{"compound": "gaseous Zr(NMe2)3(SMe)⁺", "system": "doublet, cation of: tris(dimethylamido)(methanethiolato)zirconium", "method": "ωB97X-D3(BJ)", "highest Hirshfeld spin population on one dimethylamido ligand": 0.93, "Hirshfeld spin population on the methanethiolato ligand": 0.03}